Q: What does r2SCAN give for Sc₆AsN₂S₃ (C2/m, no. 12)?
A: The unscreened Drude plasma frequency ħω_p is 2.63 eV, the lowest unscreened intraband plasma energy over electric-field directions is 2.08 eV, the first (lowest) plasmon energy is 19.12 eV, the αs (opaque sample) is 60 %, the visible light transmittance of a 10 nm film is 58 % and the width of the photon-energy range with hyperbolic dispersion is 0.09 eV.